When AgIrCa (Imma) is calculated with PET-OMAD-S (machine-learned potential), the shear modulus (Hill average) is 48.48 GPa, the Young's modulus (Hill average) is 128.0 GPa, the Poisson's ratio (Hill average) is 0.320, the longitudinal speed of sound in a polycrystal is 4.277 km/s, the transverse speed of sound in a polycrystal is 2.200 km/s and the elastic Debye temperature is 275.9 K.
When CaLi2I4 (C2/m) is calculated with PET-OMat-S (machine-learned potential), the lowest optical phonon at the zone centre (negative if imaginary) is 29.24 cm⁻¹.
When Ir3Co5Nb4 (P2/m) is calculated with PBEsol, the volume is 13.6 Å³/atom.
We ran TPSS on La3MgN (Pm-3m) and found that its formation energy is -0.63 eV/atom.
When Bi4Se3O4 (Amm2) (biaxial ε∥ = -1.2%, (010) plane) is calculated with SevenNet-0 (machine-learned potential) (remark: without LO-TO splitting), the highest zone-center phonon frequency is 374 cm-1.
We ran PBEsol on Zn6S2TeSe3 (P1) (uniaxially strained by -1.5% along [001]) and found that its energy relative to the unstrained cell is 1.266 meV/atom and its uniaxial stress, positive in tension is -1.214 GPa.
When CaSr3O4 (Pm-3m) (uniaxially strained by -0.5% along [001]) is calculated with HSE06, the volume is 16.4 Å³/atom.
We ran HSE06+D3(BJ) on Bi3SbSe2Te4 (R3m) (remark: without LO-TO splitting) and found that its highest zone-center phonon frequency is 185 cm-1.
When CrB-type YGe (Cmcm) is calculated with mBEEF, the density of states within about 0.2 eV of the Fermi level is 0.482 states/eV per atom and the mean Fermi velocity is 4.760 10⁵ m/s.
We ran PET-OMAD-S (machine-learned potential) on AlAgO2 (P6_3/mmc) (uniaxially strained by +3% along [0001]) and found that its energy relative to the unstrained cell is 12.81 meV/atom and its uniaxial stress, positive in tension is 12.11 GPa.
When PbIn2Br2I2 (C2/m) (biaxial ε∥ = +2.4%, (100) plane) is calculated with r²SCAN, the longest distance from Pb to its first shell of neighbours is 3.233 Å and the strain normal to the (100) plane is -2.311 %.
When Pd5NiHf3Mg3 (Cmm2) (under 4 GPa) is calculated with PBEsol, the lowest optical phonon at the zone centre (negative if imaginary) is 62.13 cm⁻¹.